{"formula": "Sr2MnCoO6", "sg": "P4/mmm", "case": "+3.6% shear strain between [100] and [001]", "xc": "GGA-PBE", "net magnetic moment μ [μB/atom]": 0.54}
{"formula": "Co2CuAl", "sg": "P4/mmm", "xc": "GGA-PBEsol", "net magnetic moment μ [μB/atom]": 0.31}
{"formula": "Re2S3Se", "sg": "P3m1", "case": "on the lattice of W2S3Se", "xc": "PBE+D3(BJ)", "net magnetic moment μ [μB/atom]": 0.06}
{"formula": "MnTe", "sg": "Fm-3m, no. 225", "xc": "GGA-PBEsol", "net magnetic moment μ [μB/atom]": 2.12}
{"formula": "As2RuFeO6", "sg": "R3m, no. 160", "xc": "r²SCAN", "net magnetic moment μ [μB/atom]": 0.47}
{"formula": "FeCrGe", "sg": "P63/mmc", "xc": "GGA-PBE", "net magnetic moment μ [μB/atom]": 1.34}
{"formula": "RhCo", "sg": "P-6m2, no. 187", "case": "+2% biaxial strain in the (0001) plane", "xc": "GGA-PBE", "net magnetic moment μ [μB/atom]": 1.20}
{"formula": "KDyS2", "sg": "R-3m, no. 166", "xc": "GGA-PBE", "net magnetic moment μ [μB/atom]": 1.25}
{"formula": "WMoCo6", "sg": "P-6m2, no. 187", "case": "+3% uniaxial strain along [11-20], other dimensions held", "xc": "GGA-PBE", "net magnetic moment μ [μB/atom]": 0.23}
{"formula": "FeI2", "sg": "P-3m1", "case": "-3% biaxial strain in the (0001) plane", "xc": "rev-vdW-DF2", "net magnetic moment μ [μB/atom]": 0.00}
{"formula": "Gd2Au2GaBi", "sg": "P-6m2", "xc": "r²SCAN", "net magnetic moment μ [μB/atom]": 2.50}
{"formula": "FeTaS4", "sg": "P-6m2, no. 187", "case": "+1.5% biaxial strain in the (0001) plane", "xc": "rev-vdW-DF2", "net magnetic moment μ [μB/atom]": 0.24}
{"formula": "half-Heusler DyPtBi", "xc": "r²SCAN", "net magnetic moment μ [μB/atom]": 1.63}
{"formula": "MnBi", "sg": "P63/mmc, no. 194", "case": "+2.4% biaxial strain in the (0001) plane", "lab value": "unstrained MnBi (NiAs type, low-temperature phase, P63/mmc): saturation moment per atom = 1.92 μB", "xc": "r²SCAN", "net magnetic moment μ [μB/atom]": 1.83}
{"formula": "orthorhombic YCrO3", "case": "-1.5% biaxial strain in the (001) plane, other dimensions held", "xc": "WC", "remark": "not the ground state", "net magnetic moment μ [μB/atom]": 0.60}
{"formula": "Na5MnO4", "sg": "Pmn21", "case": "spins alternating (001) planes", "xc": "PW91", "net magnetic moment μ [μB/atom]": 0.00}
{"formula": "fcc Co", "lab value": "saturation moment per atom = 1.7 μB (fcc, approximate value)", "xc": "GGA-PBE", "net magnetic moment μ [μB/atom]": 1.67}
{"formula": "ZrMn4P2", "sg": "P42/mnm, no. 136", "xc": "GGA-PBE", "net magnetic moment μ [μB/atom]": 0.00}
{"formula": "HfVO4", "sg": "Pmn21, no. 31", "xc": "PBE+U", "net magnetic moment μ [μB/atom]": 0.17}
{"formula": "Sc4Mn3Fe5", "sg": "P63/mmc", "xc": "GGA-PBE", "net magnetic moment μ [μB/atom]": 0.63}
{"formula": "CaEuAl8", "sg": "Cmmm, no. 65", "xc": "GGA-PBEsol", "net magnetic moment μ [μB/atom]": 0.70}
{"formula": "Pb2TiRuO6", "sg": "P4/mmm, no. 123", "xc": "GGA-PBE", "remark": "doubtful", "net magnetic moment μ [μB/atom]": 0.03}
{"formula": "CuCoPtNi", "sg": "Pmmm, no. 47", "xc": "PW91", "net magnetic moment μ [μB/atom]": 0.67}
{"formula": "MnTaO2Se2", "sg": "Cmmm, no. 65", "xc": "GGA-PBEsol", "net magnetic moment μ [μB/atom]": 0.00}